Simulation summary

compound  space group  system  method  remark  result
zinc-blende GeSi  -  Ir$_{Ge}$, growth conditions chosen to minimise the dopant's formation energy, chemical potentials of -1.78 eV (Ir) and 0 eV (Ge) referenced to the elements  r²SCAN with HSE06 band edges  not converged with the cell's size; not checked against measurements  formation energy at the VBM for charge state -1 2.84 eV
MoO(NH)Cl$_{2}$* dissociation to Mo(NH)Cl$_{2}$* and O* on the Mo/N termination of β-Mo$_{2}$N(001)  -  -  optB88-vdW//rev-vdW-DF2  the same calculation in rev-vdW-DF2 missed its lab check; the program warned about an electronic state  activation energy from the adsorbed reactant 1.71 eV
SiH$_{3}$OC(CH$_{3}$)(CHC(CH$_{3}$)(O))/NiSi$_{2}$(111) (Si-terminated)  -  -  optB88-vdW//rev-vdW-DF2  the same calculation in rev-vdW-DF2 missed its lab check; a lower, chelated state may have been missed  energy of adsorption (negative = exothermic) -1.92 eV; formation energy referenced to gas-phase CH$_{4}$, H$_{2}$O, SiH$_{4}$ and H$_{2}$ 3.08 eV
the reaction cyclo[C(CH3)CH2CH2CH2CH]* → cyclo[C(CH3)CH2CH2CHCH]* + H* on Ru(0001)  -  -  harmonic transition-state theory on RPBE//rev-vdW-DF2  the reactant is unbound in this method, so this means little  base-10 logarithm of the forward reaction rate constant in s⁻¹ at 200 °C 11.1; base-10 logarithm of the forward reaction rate constant in s⁻¹ at 300 °C 11.5; base-10 logarithm of the forward reaction rate constant in s⁻¹ at 400 °C 11.8
*C$_{2}$H$_{2}$ → *CHC + *H on CH$_{3}$C*-precovered Rh(111), 4.0 CH$_{3}$C* nm⁻²  -  1.01 nm² surface supercell  optB88-vdW//rev-vdW-DF2  the same calculation in rev-vdW-DF2 missed its lab check on clean surfaces' barriers; any barrier to entering the layer is left out  apparent activation energy relative to the gas-phase reactant -1.49 eV
beta-Si$_{3}$N$_{4}$  -  Fe$_{i}$, charge 0, spin 1, about S6 symmetry, nucleus: Si with 4 N at 1.73 to 1.74 Å, 5.76 Å from the atom with the most spin, mean of 6 alike  PBEsol on HSE06 geometries  -  local spin population from Voronoi analysis -0.001 electrons
free-standing ZrO$_{2}$ slab (parent phase: tetragonal P42/nmc, orientation: (112), cation layers: 8)  -  HCl adsorbed on both surfaces at 1 per 37 Å² each, indexed to lattice parameters 3.6, 3.6 and 5.2 Å  r²SCAN+rVV10  not checked against measurements; it may have no barrier to the lower form; sensitive to the arrangement of H; only metastable  eff. coordination no., cation layer 1 from the higher-vacuum-level side 5.6; eff. coordination no., cation layer 2 from the higher-vacuum-level side 6.0; eff. coordination no., cation layer 3 from the higher-vacuum-level side 6.8; eff. coordination no., cation layer 4 from the higher-vacuum-level side 6.5; eff. coordination no., cation layer 5 from the higher-vacuum-level side 6.5; eff. coordination no., cation layer 6 from the higher-vacuum-level side 6.8
Mg–Sb pair (neutral atoms, isolated)  -  lowest state found, head-on (180° c.m. scattering), c.m. energies  scalar-relativistic ωB97M-V  not checked against measurements  distance of closest approach at 1000 eV 0.527 Å
amorphous 1:3:6 indium-gallium-zinc oxide  -  Zn atom (bonded to 3 O; to 4 O without the defect; 2.33 Å from the defect) at an O vacancy holding one H (charge +1; as H on metal; the missing O was bonded to 1 Ga and 3 Zn; nearest metals Zn at 1.8 Å, Zn at 1.9 Å, Zn at 2.3 Å, Ga at 2.8 Å and Zn at 3.3 Å)  LAK on r²SCAN geometries  such values missed their lab check; a learned potential made the glass  zinc-67 quadrupolar coupling C_Q 48.0 MHz
clean Ge(001)-2×1, strained by +1.5% in its plane  -  reaction SiHCl3(g) → SiHCl2* + Cl* (dissociative adsorption; the two halves go to facing atoms of two dimer rows) at whichever two nearby dimer atoms give the lowest path (bare Ge and bare Ge), 2.64 nm² cell  HSE06-D3(BJ)//r²SCAN+rVV10  not checked against measurements  reactant adsorption energy (negative if bound) -0.68 eV; energy change on going from the separated reactants to the product -1.43 eV; energy of reaction from isolated reactants to product, at the best site identified -1.84 eV
surface reaction cyclo[CH(O)CHCHCHCHCH](ads) → cyclo[CCHCH(O)CHCHCH](ads) + H(ads) on Ir(111)  -  -  harmonic transition-state theory on optB88-vdW//rev-vdW-DF2  the same calculation in rev-vdW-DF2 missed its lab check on barriers  base-10 logarithm of the forward reaction rate constant in s⁻¹ at 200 °C 3.4; base-10 logarithm of the forward reaction rate constant in s⁻¹ at 300 °C 5.2; base-10 logarithm of the forward reaction rate constant in s⁻¹ at 400 °C 6.4; 300 °C reverse rate constant per site at unit coverages, log10(k/s⁻¹) 8.8
substitutional Cl at the O site in a-InGaZnO with In:Ga:Zn = 10:1:1  -  on a threefold O site with Ga (1.86, 1.87 Å) and Zn (1.97 Å) neighbors in the defect-free host, Fermi energy at the conduction band edge, with respect to ½Cl$_{2}$ and ½O$_{2}$  HISS  a learned potential made the glass; not checked against measurements; one site in one model; includes a lasting rearrangement of the glass  formation energy in charge state +1 1.15 eV
a 5-layer stack of GaSe in AbbA BccB CaaC AbbA BccB stacking  -  sites lettered from the bottom, anions in capitals  optB86b-vdW  not checked against measurements  lattice constant (fixed at the monolayer value) 3.773 Å; binding energy per pair of adjacent layers 18.74 meV/Å²; electrostatic potential of the top vacuum region relative to the bottom one -93.9 mV; out-of-plane 2D polarization (positive upward) -0.831 pC/m
surface reaction CH$_{3}$CH$_{2}$O_ads → CH$_{3}$CHO_ads + H_ads on single-crystal Co(0001)  -  -  rev-vdW-DF2  this method missed its lab check  activation energy from the adsorbed reactant 0.85 eV
C  Fd-3m  Ge on C's site next to O on C's site, charge 0, atom: Ge with 1 O at 1.76 Å and 4 C at 1.78 to 2.27 Å, part of the defect  PBEsol ΔSCF on r²SCAN geometries  such values missed their lab check  Ge 2p core-level shift with respect to Ge_C in the 0 charge state 0.30 eV
orthorhombic Sb$_{2}$Se$_{3}$  -  Ga$_{Sb}$, Wyckoff position 4c, coordinated by 5 Se at an average distance of 2.84 Å  DD-RSH-CAM  a further charge may be stable; a charge may not be stable; a lower state may be missing  lowest stable charge state -2 e
amorphous In-Zn oxide (In:Zn = 1:2)  -  O atom (bonded to 3 In and 1 Zn; 3.97 Å from the defect) at interstitial H (charge -1; as H on metal; nearest metals Zn at 1.6 Å, In at 2.3 Å, In at 2.5 Å, Zn at 2.8 Å and In at 3.1 Å)  HSE06 on r²SCAN geometries  such values missed their lab check; a learned potential made the glass; the structure isn't a minimum in HSE06; usually not the lowest form at this charge; includes a lasting rearrangement of the glass; the sign means little, as η is near 1  ¹⁷O NMR quadrupolar coupling parameter C_Q 1.79 MHz
silver at the Σ19 (116)[1$\bar{1}$0] symmetric tilt boundary of body-centered cubic Mo  -  energetically preferred interstitial position, 0.61 nm² of boundary area per solute atom  r2SCAN  this method missed its lab check  energy of the segregated solute minus that of the solute on a substitutional site in bulk Mo -0.80 eV
gas-phase ion-pair formation e⁻ + EtSH → CH3CH2S⁺ (rearranged) + H⁻ + e⁻  -  parent molecule: ethanethiol  PBE0-D3(BJ)//ωB97X-D3(BJ)  not checked against measurements  thermochemical onset at 0 K 10.18 eV
the reaction CHCHCC* → CHCHC* + C* on Al-terminated Al3Ti(110)  -  -  RPBE//rev-vdW-DF2  not checked against measurements  energy change of the surface reaction, each species adsorbed on its own 0.71 eV
amorphous 2:2:1 indium-gallium-zinc oxide  -  O atom (bonded to 2 In and 1 Ga; 3.62 Å from the defect) at interstitial H (charge -1; as a hydroxyl; nearest metals Zn at 2.4 Å, Ga at 2.5 Å, In at 2.5 Å, In at 3.0 Å and Ga at 3.2 Å)  r2SCAN  not checked against measurements; a learned potential made the glass; it may ionize in a larger cell; metals trap two of the electrons, and in HSE06 such forms are almost never as stable as charge +1; without the cell's charged background, about 0.2 eV higher per unit of positive charge; with the core hole its sign may differ  initial-state O 1s core-level binding energy shift relative to the O average in the defect-free film -0.43 eV; O 1s binding energy shift in the initial-state approximation, relative to the same atom without the defect 0.06 eV
aqueous cleavage of the Ga-N bond of Ga(OH)2(H2O)-NHGa(OH)2(H2O) (a cluster model of GaN) by H2O2 (keeping its O-O bond)  -  3 additional explicit H₂O, etchant at 1 mol L⁻¹, path starting with binding of the new group at the metal center  LC-ωPBE-D3(BJ)/SMD//B3LYP-D4  this method missed its lab check; includes the metal's uptake of water; the metal may hold too few waters; forms with a further bridge, which can be much lower, were left out  Gibbs free energy of the reactant complex relative to the separated reactants at 25 °C -5.1 kJ/mol; first transition-state free energy with respect to infinitely separated reactants (gallium–oxygen bond formation and hydrogen transfer, 25 °C) 34.9 kJ/mol; relative Gibbs energy ΔG of the intermediate (bond uncleaved, incoming non-water group bound to the metal, 25 °C, separated reactants as zero) 0.2 kJ/mol; Gibbs free energy of TS2 (Ga–N bond cleavage) relative to the separated reactants at 25 °C 72.9 kJ/mol; Gibbs free energy of the product complex relative to the separated reactants at 25 °C -9.1 kJ/mol
hydroxylated rutile SnO$_{2}$(110) (4.7 terminal OH nm⁻², 4.7 bridging OH nm⁻²)  -  reaction O-H* + O-Sn(NMe2)3* → (O)2Sn(NMe2)2* + HNMe2 (later ligand exchange; following O-H* + Sn(NMe2)4 → O-Sn(NMe2)3* + HNMe2; the grafted Sn is bonded to one O and one OH of the surface), surface cell area 1.29 nm²  RPBE//r²SCAN+rVV10  not checked against measurements; other bonds change too; sensitive to the slab's thickness  reaction energy with products at infinite separation -0.37 eV; ΔE$_{rxn}$ (adsorbed products, before desorption) -0.24 eV; E$_{des}$ (product) -0.13 eV
gas-phase dissociative electron attachment e⁻ + Nb(NtBu)H → NbH + NtBu⁻  -  -  CCSD(T)//ωB97X-D3(BJ)  not checked against measurements; some of this molecule's thresholds have a large triples correction  thermochemical onset at 0 K 5.37 eV